With ωB97M-V/C-PCM//B3LYP-D4, we obtain for the combined attack of H3PO4(aq) and H3O⁺(aq) that cleaves the Si–N bond in silicon nitride modeled as the cluster Si(NHSiH3)(NH2)2-NHSiH3 (explicit solvation by 3 extra waters, 1 molar etchant in preassociated form, associative channel) (remark: this method missed its lab check) a Gibbs energy of the third intermediate relative to the separated reactants (adduct, 25 °C) of -52.8 kJ/mol, a Gibbs energy of the fourth transition state relative to the separated reactants (Si-N breaks, 25 °C) of -41.0 kJ/mol and a Gibbs energy of the product complex relative to the separated reactants (25 °C) of -112.6 kJ/mol. Calculations on the Si-O bond-breaking step in the wet etch of SiF3-OSn(OH)3 (cluster model of Sn silicate) by aqueous F⁻ (3 added explicit waters, c(etchant) = 1 mol/L, along the associative path) with LC-ωPBE-D3(BJ)/SMD//B3LYP-D4 (remark: this method missed its lab check; includes the metal's uptake of water; the metal may hold too few waters; forms with a further bridge, which can be much lower, were left out) yield a Gibbs energy of the third intermediate relative to the separated reactants (adduct, 25 °C) of -65.7 kJ/mol, a Gibbs energy of the fourth intermediate relative to the separated reactants (adduct, 25 °C) of -63.7 kJ/mol, a Gibbs energy of the fifth transition state relative to the separated reactants (Si-O breaks, 25 °C) of -30.1 kJ/mol and a Gibbs energy of the product complex relative to the separated reactants (25 °C) of -43.9 kJ/mol. With PBE0-D3(BJ)/SMD//B3LYP-D4, we obtain for the aqueous TaO(OH)2-OTaO(OH)2 + HF2⁻ reaction (Ta–O cleavage, Ta2O5 cluster model) (explicit solvation by 6 further H2O, 1 mol dm⁻³ etchant, mechanism in which the metal first coordinates the new ligand) (remark: this method missed its lab check; includes the metal's uptake of water; the metal may hold too few waters; forms with a further bridge, which can be much lower, were left out) a Gibbs energy of the third intermediate relative to the separated reactants (with the bond whole and a new group other than water on the metal, 25 °C) of -103.3 kJ/mol and a Gibbs energy of the product complex relative to the separated reactants (25 °C) of -105.8 kJ/mol. With r2SCAN-D4/SMD//B3LYP-D4, we obtain for the rupture of the Si–N linkage upon HF2⁻ attack on SiF3–N(SiH3)2 (a molecular model of silicon nitride) in aqueous media (2 added explicit waters, c(etchant) = 1 mol/L, along the associative path) (remark: this method missed its lab check) a Gibbs energy of the third intermediate relative to the separated reactants (adduct, 25 °C) of -67.1 kJ/mol, a Gibbs energy of the fourth transition state relative to the separated reactants (Si-N breaks, 25 °C) of -56.4 kJ/mol and a Gibbs energy of the product complex relative to the separated reactants (25 °C) of -78.9 kJ/mol. Calculations on the reaction of H2O2 with SiF3–OSiH3 (model compound for SiO2) in water that cleaves the Si–O linkage but not the reagent's O–O bond (3 added explicit waters, c(etchant) = 1 mol/L, along the associative path) with ωB97M-V/C-PCM//B3LYP-D4 (remark: this method missed its lab check) yield a Gibbs energy of the third intermediate relative to the separated reactants (adduct, 25 °C) of 49.4 kJ/mol, a Gibbs energy of the fourth transition state relative to the separated reactants (Si-O breaks, 25 °C) of 62.3 kJ/mol and a Gibbs energy of the product complex relative to the separated reactants (25 °C) of 54.9 kJ/mol. With LC-ωPBE-D3(BJ)/SMD//B3LYP-D4, we obtain for the silicon nitride wet-etch step in which water, aided by H3PO4, cleaves the Si-N bond of the model cluster SiF3-NHSi(OH)3 in aqueous solution (3 added explicit waters, c(etchant) = 1 mol/L, along the associative path) (remark: this method missed its lab check) a Gibbs energy of the third intermediate relative to the separated reactants (adduct, 25 °C) of -42.6 kJ/mol, a Gibbs energy of the fourth intermediate relative to the separated reactants (adduct, 25 °C) of -28.2 kJ/mol, a Gibbs energy of the fifth intermediate relative to the separated reactants (adduct, 25 °C) of 16.6 kJ/mol, a Gibbs energy of the sixth transition state relative to the separated reactants (Si-O breaks, 25 °C) of 24.1 kJ/mol, a Gibbs energy of the sixth intermediate relative to the separated reactants (adduct, 25 °C) of -17.2 kJ/mol and a Gibbs energy of the seventh transition state relative to the separated reactants (Si-N breaks, 25 °C) of -1.5 kJ/mol. With ωB97M-V/SMD//B3LYP-D4, we obtain for the wet-etch scission of the Si-N bond in the silicon oxynitride cluster Si(OSiH3)2(NH2)-NHSiH3 by HF plus H3PO4 (explicit solvation by 3 extra waters, 1 molar etchant in preassociated form, associative channel) (remark: this method missed its lab check) a Gibbs energy of the third intermediate relative to the separated reactants (adduct, 25 °C) of -74.6 kJ/mol, a Gibbs energy of the fourth transition state relative to the separated reactants (Si-O breaks, 25 °C) of -20.5 kJ/mol, a Gibbs energy of the fourth intermediate relative to the separated reactants (adduct, 25 °C) of -30.2 kJ/mol, a Gibbs energy of the fifth transition state relative to the separated reactants (Si-O forms, 25 °C) of -3.4 kJ/mol, a Gibbs energy of the fifth intermediate relative to the separated reactants (adduct, 25 °C) of -43.8 kJ/mol and a Gibbs energy of the sixth intermediate relative to the separated reactants (adduct, 25 °C) of -55.5 kJ/mol. Calculations on the reaction of Si(NHSiH3)(NH2)2-NHSiH3 (Si3N4 cluster model) with two HF in water to break the Si–N bond (explicit solvation by 3 extra waters, 1 molar etchant in preassociated form, associative channel) with r2SCAN-D4/SMD//B3LYP-D4 (remark: this method missed its lab check) yield a Gibbs energy of the third intermediate relative to the separated reactants (adduct, 25 °C) of -99.5 kJ/mol, a Gibbs energy of the fourth transition state relative to the separated reactants (H transfer, 25 °C) of -70.3 kJ/mol, a Gibbs energy of the fourth intermediate relative to the separated reactants (adduct, 25 °C) of -66.9 kJ/mol, a Gibbs energy of the fifth transition state relative to the separated reactants (H transfer, 25 °C) of -68.0 kJ/mol, a Gibbs energy of the fifth intermediate relative to the separated reactants (adduct, 25 °C) of -66.3 kJ/mol and a Gibbs energy of the sixth transition state relative to the separated reactants (Si-N breaks, 25 °C) of -53.7 kJ/mol. Calculations on OH⁻-induced Ge–O bond breaking in the oxidized-SiGe model compound Ge(OH)F2-OSiH3 in water (3 added explicit waters, c(etchant) = 1 mol/L, along the associative path) with LC-ωPBE-D3(BJ)/SMD//B3LYP-D4 (remark: this method missed its lab check) yield a Gibbs energy of the third intermediate relative to the separated reactants (adduct, 25 °C) of -64.2 kJ/mol, a Gibbs energy of the fourth transition state relative to the separated reactants (2 H transfers, 25 °C) of -32.8 kJ/mol, a Gibbs energy of the fourth intermediate relative to the separated reactants (adduct, 25 °C) of -50.5 kJ/mol, a Gibbs energy of the fifth transition state relative to the separated reactants (Ge-O breaks, 25 °C) of -48.2 kJ/mol and a Gibbs energy of the product complex relative to the separated reactants (25 °C) of -83.2 kJ/mol. With LC-ωPBE-D3(BJ)/SMD//B3LYP-D4, we obtain for aqueous Ta-O scission with H3PO4 as the etching species (TaO(OH)2-OTaO(OH)2 cluster for Ta2O5) (explicit solvation by 4 further H2O, 1 mol dm⁻³ etchant, mechanism in which the metal first coordinates the new ligand) (remark: this method missed its lab check; includes the metal's uptake of water; the metal may hold too few waters; forms with a further bridge, which can be much lower, were left out) a Gibbs energy of the third intermediate relative to the separated reactants (with the bond whole and a new group other than water on the metal, 25 °C) of -112.7 kJ/mol, a Gibbs energy of the fourth transition state relative to the separated reactants (Ta-O breaks, 25 °C) of -69.2 kJ/mol and a Gibbs energy of the product complex relative to the separated reactants (25 °C) of -100.2 kJ/mol. Calculations on the wet-etch scission of the Si-N bond in the silicon oxynitride cluster Si(OSiH3)(NH2)2-NHSiH3 by HF plus HCl (explicit solvation by 3 extra waters, 1 molar etchant in preassociated form, associative channel) with LC-ωPBE-D3(BJ)/SMD//B3LYP-D4 (remark: this method missed its lab check) yield a Gibbs energy of the third intermediate relative to the separated reactants (adduct, 25 °C) of -135.6 kJ/mol, a Gibbs energy of the fourth transition state relative to the separated reactants (Si-N breaks, 25 °C) of -98.4 kJ/mol and a Gibbs energy of the product complex relative to the separated reactants (25 °C) of -124.2 kJ/mol. With r2SCAN-D4/SMD//B3LYP-D4, we obtain for the wet-etch scission of the Si-Si bond of the Si-rich SiN_x model cluster SiH2(NH2)-SiH3 by HF2⁻ (3 added explicit waters, c(etchant) = 1 mol/L, along the associative path) (remark: this method missed its lab check) a Gibbs energy of the third intermediate relative to the separated reactants (with the bond broken and a new group on the center, 25 °C) of -2.9 kJ/mol, a Gibbs energy of the fourth transition state relative to the separated reactants (H transfer, 25 °C) of 2.2 kJ/mol and a Gibbs energy of the product complex relative to the separated reactants (25 °C) of -123.2 kJ/mol.